crystal	space group	system	theory	remark	result
Zr2Ti3NbN6	Pm	neutral Zr-on-Ti antisite (site 3 of 3), 24-atom cell	WC	-	D(E) averaged from about 0.4 eV below to about 0.4 eV above E$_{F}$ 0.380 states/eV per atom
V$_{10}$CuAu	C2/m	-	vdW-DF2	-	volume 14 Å³ per atom
NbSi$_{7}$N$_{8}$O$_{4}$	P1	far pair	HISS	-	calculated ε(lowest unoccupied) − ε(highest occupied) 2.773 eV; total spin magnetic moment of the cell 2 Bohr magnetons; highest spin magnetic moment among all atomic sites 0.504 Bohr magnetons
A15 Mo3Al	Pm-3n	In substituting for Al, 6.25% In	r²SCAN+rVV10	-	D(E) averaged from about 0.4 eV below to about 0.4 eV above E$_{F}$ 0.434 states/eV per atom
Pt$_{3}$Pd$_{2}$Zn$_{4}$	P$\bar{3}$m1	(11$\bar{2}$0) slab, 4.3 Å film	r²SCAN+D3(BJ)-ATM	-	D(E) averaged from about 0.2 eV below to about 0.2 eV above E$_{F}$ 0.387 states/eV per atom
ScPd$_{4}$As$_{2}$	P4$_{2}$/mnm	(001) slab, 8.0 Å film	HSE	-	workfunction 4.8 eV
KLiCrO$_{4}$	I$\bar{4}$	(100) slab, 11.0 Å film	r²SCAN	-	surface energy σ 0.2 J m-2
Sc$_{2}$Te$_{3}$	C2/c	(010) slab, 18.3 Å film	GGA-PBEsol	-	ionization potential 4.7 eV
Rb$_{2}$CdSe$_{2}$O$_{6}$	R$\bar{3}$m	As-on-O substitution, 1 in 24	TM	-	total spin magnetic moment of the cell 1 Bohr magnetons; highest spin magnetic moment among all atomic sites 0.377 Bohr magnetons
Ba$_{3}$Sr$_{3}$AgZn$_{2}$	P31m	Ga-on-Zn substitution, 1 in 6	GGA-PBEsol	-	D(E) averaged from about 0.4 eV below to about 0.4 eV above E$_{F}$ 1.163 states/eV per atom
brannerite-type UTi$_{2}$O$_{6}$	-	(010) slab, 7.5 Å film	GGA-PBEsol	-	surface energy σ 0.9 J m-2
BaCoSi$_{2}$	-	(100)-cut slab, about 10 Å thick (on the ordered crystal's own axes), with Sr for the outermost Ba	HISS	-	calculated E$_{gap}$ 0.0 eV
Pt$_{2}$Si$_{3}$	P6$_{3}$/mmc	Ga-on-Si substitution (6-fold site), 1 in 24	AM05	doubtful: it includes the strain energy of another functional's geometry	substitution energy -0.4 eV
ZrSn$_{3}$S$_{6}$Te$_{2}$	Cm	Br-on-S substitution (site 2 of 4), 1 in 12	r²SCAN	-	substitution energy -0.4 eV
CoCu5Al	R3m	(11-20) surface, 5.1 Å film	r²SCAN+rVV10	-	electron spin polarization in an energy window around E$_{F}$ -21.45 %; highest spin magnetic moment among all atomic sites 2.097 Bohr magnetons
Mg$_{3}$Zn$_{8}$Ga	Cm	neutral Mg vacancy (next to 3 Ga, 1 Mg and 12 Zn), 36-atom cell	HSE12	-	D(E) averaged from about 0.4 eV below to about 0.4 eV above E$_{F}$ 0.236 states/eV per atom